Measurements on unstrained Si (phase not stated) find an electron mass of 0.19 m_e (lowest value of the anisotropic mass). Calculations on open-framework silicon (Si24) (+3% (100) biaxial strain, out-of-plane dimension fixed) with r2SCAN+rVV10 yield a conduction-band effective mass of 0.28 m0.
Calculations on PbMgFeH6 (F-43m) (at p = 12 GPa) with revPBE yield a conduction-band effective mass of 0.78 m0.
With PBEsol, we obtain for Hf2ZrGe3N8 (P1) (same cell size and shape as Hf2ZrSi3N8) a conduction-band effective mass of 1.17 m0.
With r2SCAN+D3(BJ), we obtain for rock salt rubidium bromide (Fm-3m) a conduction-band effective mass of 0.38 m0.
With PBEsol, we obtain for GeSiO4 (P2) a conduction-band effective mass of 0.51 m0.
Experimentally, SiO2 (amorphous) has an electron mass of 0.5 m_e (film, tunnelling effective mass, thermally grown thin oxide, Fowler-Nordheim tunnelling). With PBE, we obtain for SiO2 (silicon dioxide) (I-4) a conduction-band effective mass of 0.57 m0.
Calculations on GeSi3O8 (Cmmm) (-1.5% biaxial strain in the (001) plane) with PBEsol yield a conduction-band effective mass of 0.44 m0.
With mBJ, we obtain for InGa2AlO6 (Cm) a conduction-band effective mass of 0.36 m0.
With r²SCAN, we obtain for SrMgTi2O6 (I4mm) (remark: doubtful) a conduction-band effective mass of 0.90 m0.
In the lab, GaP (F-43m) shows an electron mass of 0.25 m_e (n-type, cyclotron mass, B along [100], pulsed-field cyclotron resonance). Calculations on zinc-blende GaP (F-43m) with PBEsol+D3(BJ) yield a conduction-band effective mass of 0.31 m0.
Calculations on Ti2N2O (Cmc21) with LDA yield a conduction-band effective mass of 0.92 m0.
Calculations on Y4InN5 (R-3m) with PBE yield a conduction-band effective mass of 0.32 m0.
With GFN1-xTB (tight binding), we obtain for GeSi5N8 (Pm) (-1.5% biaxial strain parallel to (001)) a conduction-band effective mass of 0.83 m0.
Calculations on Ca3NSb (Pm-3m) (on the lattice of Ca3NBi) with LDA yield a conduction-band effective mass of 0.14 m0.
With PBE, we obtain for Sn2ZrTiO6 (Pmm2) (uniaxial strain ε = +2% along [001]) a conduction-band effective mass of 0.34 m0.
With PBEsol, we obtain for ZrSi3O8 (P2/m) a conduction-band effective mass of 0.83 m0.
With SCAN, we obtain for KGaSiO4 (P6_3) a conduction-band effective mass of 0.48 m0.
With rSCAN, we obtain for TiGeSi2O8 (P3m1) (at p = 20 GPa) a conduction-band effective mass of 0.86 m0.
Calculations on GeSi2N4 (Cc) (-2.25% (001) biaxial strain, out-of-plane dimension fixed) with GFN1-xTB (tight binding) yield a conduction-band effective mass of 0.82 m0.
Calculations on In2GaP3 (I-4m2) (-1% biaxial strain parallel to (110)) with TASK yield a conduction-band effective mass of 0.17 m0.
With r²SCAN, we obtain for cubic SrSnO3 (Pm-3m) (at 16 GPa) a conduction-band effective mass of 0.27 m0.
With PBEsol, we obtain for PbGeBr4 (C2/m) (on the lattice of PbGeCl4) (remark: doubtful) a conduction-band effective mass of 0.36 m0.
Calculations on CaBi2SnO6 (R-3) with SCAN yield a conduction-band effective mass of 0.56 m0.
With MS2, we obtain for KF (Fm-3m) a conduction-band effective mass of 0.54 m0.
Calculations on Pb2ZrSnO6 (Cm) (-1.2% biaxial strain parallel to (001)) with LAK yield a conduction-band effective mass of 0.35 m0.
With LDA, we obtain for an atomically thin sheet of Ga4N3Cl3 a conduction-band effective mass of 0.37 m0.
With LDA, we obtain for PbCd5S2Se4 (Cm) (uniaxial strain ε = -0.75% along [010]) a conduction-band effective mass of 0.18 m0.
With LAK, we obtain for HfZr2TiO8 (C222) (+2% biaxial strain parallel to (001)) a conduction-band effective mass of 1.06 m0.
Calculations on orthorhombic CaTiO3 (Pnma) (+2% biaxial strain in the (001) plane) with PBEsol yield a conduction-band effective mass of 0.69 m0.
Calculations on RbLiTa2O6 (Pmm2) with PBEsol yield a conduction-band effective mass of 0.47 m0.
With PBEsol, we obtain for Ge5SiN8 (Pm) (uniaxial strain ε = -1% along [010]) a conduction-band effective mass of 0.29 m0.
Calculations on Cu2InGaO4 (C2/m) (uniaxial strain ε = -1% along [001]) with PBEsol yield a conduction-band effective mass of 0.46 m0.